First-principles data

r2SCAN meta-GGA run on tetragonal Co8Zn (I4/mmm, no. 139), (301) facet finished: surface energy per unit area = 2.20 J m⁻²
r2SCAN meta-GGA run on orthorhombic Fe13Pt3 (Amm2, no. 38), (031) facet finished: surface energy per unit area = 2.39 J m⁻²
r2SCAN meta-GGA run on cubic Ba2Ru2O7 (Fd-3m, no. 227), (311) facet finished: surface energy per unit area = 0.34 J m⁻²
r2SCAN meta-GGA run on Ni2Zn3Si (Fd-3m), (100) surface, no spin finished: surface energy per unit area = 1.49 J m⁻²
r2SCAN meta-GGA run on hexagonal ZrMn2 (P6_3/mmc, no. 194), (0001) facet finished: surface energy per unit area = 2.35 J m⁻²
r²SCAN+rVV10 run on alpha-RbN3, (312) facet finished: surface energy per unit area = 0.33 J m⁻²
r2SCAN meta-GGA run on rhombohedral Sr3(BO3)2 (R-3c, no. 167), (0001) facet finished: surface energy per unit area = 0.60 J m⁻²
r2SCAN meta-GGA run on cubic CaAuBi (F-43m, no. 216), (100) facet finished: surface energy per unit area = 0.66 J m⁻²
r2SCAN meta-GGA run on monoclinic Co2GeP (P2_1/c, no. 14), (210) facet, spin-paired calculation finished: surface energy per unit area = 1.75 J m⁻²
r2SCAN meta-GGA run on orthorhombic ordered TiGe0.25Si1.75 (I2_12_12_1, no. 24), (112) facet finished: surface energy per unit area = 1.76 J m⁻²
r2SCAN meta-GGA run on hexagonal YCo3GeB (P6/mmm, no. 191), (0001) facet finished: surface energy per unit area = 1.89 J m⁻²
r²SCAN+rVV10 run on Fe2AuGaTe4 (I-42m), (101) surface finished: surface energy per unit area = 0.44 J m⁻²
r2SCAN meta-GGA run on tetragonal Zn2Fe2OTe3 (P-4m2, no. 115), (001) facet finished: surface energy per unit area = 0.62 J m⁻²
r²SCAN+rVV10 run on triclinic C20H4B2F10 (P-1, no. 2), (01-2) facet finished: surface energy per unit area = 0.14 J m⁻²
r2SCAN meta-GGA run on rhombohedral Dy3Ir7B2 (R-3m, no. 166), (11-26) facet finished: surface energy per unit area = 2.06 J m⁻²
r²SCAN+U run on orthorhombic LiNiPO4 (Pnma, no. 62), (010) facet finished: surface energy per unit area = 0.85 J m⁻²
r2SCAN meta-GGA run on hexagonal Fe3Al2Ge (P6_3/mmc, no. 194), (10-10) facet finished: surface energy per unit area = 1.69 J m⁻²
r²SCAN+rVV10 run on tetragonal Hf3GeO8 (I-42m, no. 121), (100) facet finished: surface energy per unit area = 1.94 J m⁻²
r2SCAN meta-GGA run on trigonal Sr3ZnNb2O9 (P-3m1, no. 164), (10-10) facet finished: surface energy per unit area = 1.02 J m⁻²
r²SCAN+rVV10 run on monoclinic Bi5In2O12 (C2/m, no. 12), (31-1) facet (remark: perhaps lowered by a distortion) finished: surface energy per unit area = 0.62 J m⁻²
r2SCAN meta-GGA run on Zr6Cu7Zn16 (Fm-3m), (210) surface finished: surface energy per unit area = 1.76 J m⁻²
r2SCAN meta-GGA run on tetragonal In4GeS3 (I4/mmm, no. 139), (100) facet finished: surface energy per unit area = 0.33 J m⁻²
r2SCAN meta-GGA run on tetragonal Hf2Ni (I4/mcm, no. 140), (110) facet, spin-paired calculation finished: surface energy per unit area = 2.21 J m⁻²
r2SCAN meta-GGA run on tetragonal CaNi4In6 (I-42m, no. 121), (310) facet, spin-paired calculation finished: surface energy per unit area = 1.16 J m⁻²